First-principles data

Ag2CuSnSe4 [I-4, no. 82] by r2SCAN -> cell length a 5.962 Å, c lattice constant 11.47 Å
Li2HfBr6 [P-31m, no. 162], neutral fluorine interstitial (F_i), 27-atom cell, from the pure elements by r²SCAN+D3(BJ) (remark: doubtful: it includes the strain energy of another functional's geometry) -> energy of formation -1.28 eV
LT-TiPtGe, chromium at the titanium position (CrTi), 12.5% Cr by r2SCAN -> cell length a 5.945 Å, ⟨d⟩ from the doped site to its 4 NNs 2.562 Å, lattice volume change on a per-atom basis -0.222 %
Sc2CuGe2 [C2/m], W substituting for Sc (15-fold site), 1 in 12 by r2SCAN -> cell length a 9.917 Å, b 4.037 Å, c lattice constant 9.601 Å, ⟨d⟩ from the doped site to its 15 NNs 3.120 Å, lattice volume change on a per-atom basis -2.300 %
Cu4GaGe [Imma, no. 74], platinum at the copper position (PtCu) (next to 7 Cu, 4 Ga and 1 Ge), 12.5% Pt by r2SCAN (remark: doubtful: the cells may differ in a second way, such as a distortion that only some of them made, so their differences needn't come from the stated change) -> cell length a 4.206 Å, b 15.98 Å, c lattice constant 4.766 Å, ⟨d⟩ from the doped site to its 12 NNs 2.654 Å, lattice volume change on a per-atom basis 3.728 %
rhombohedral nickel carbide, rhenium at the nickel position (ReNi), 1 in 24 by r2SCAN -> cell length a 4.569 Å, c lattice constant 12.90 Å, ⟨d⟩ from the doped site to its 2 NNs 1.964 Å, lattice volume change on a per-atom basis 1.649 %
AuAg4, (110) film, about 9 Å thick ({210} on the underlying cubic axes), with Cu for the outermost Ag by PBEsol (remark: doubtful) -> N(E) within ~0.2 eV of EF 0.326 states/eV per atom
BaCoSe2O8 [R-3, no. 148], sulfur at the oxygen position (SO) (4-fold site), 1 in 24 by r²SCAN+rVV10 (remark: doubtful: it includes the strain energy of another functional's geometry) -> ΔE_sub 2.61 eV
ZrTaSe4 [P-3m1, no. 164], bromine at the selenium position (BrSe) (next to 3 Ta), 1 in 16 by optB88-vdW (remark: doubtful: it includes the strain energy of another functional's geometry) -> ΔE_sub -0.69 eV
InPd4Sb3 [Imm2] by PBEsol -> average volume per atom 19.9 Å³ per atom
Ru4NiAl5 [P4/mmm], Fe substituting for Ni, 1 in 4 by PET-OMat-S (machine-learned potential) -> ΔE_sub 0.78 eV
VNi2Ga [Fm-3m], (110) surface, 6.1 Å film by PET-OMat-S (machine-learned potential) -> surface energy per unit area 1.75 J/m^2
Hf2VS4Te2, neutral vanadium on the tellurium site in a sheet, 27-atom cell, from the pure elements by vdW-DF2 (remark: doubtful: it includes the strain energy of another functional's geometry) -> energy of formation 2.62 eV
Cu2ZnSiS3Te(010) [Cm, no. 8], 3.8 Å film by PBEsol -> surface energy per unit area 0.49 J/m^2
Mo8P5 [Pm, no. 6], neutral phosphorus vacancy (VP) (site 3 of 5), 26-atom cell, Mo-rich by SG4 (remark: doubtful: it includes the strain energy of another functional's geometry) -> energy of formation 1.99 eV
Mg3Sc2SiO8 [Cm, no. 8], copper at the magnesium position (CuMg) (site 1 of 3), 1 in 6 by MS-B86bl (remark: doubtful: it includes the strain energy of another functional's geometry) -> ΔE_sub 4.76 eV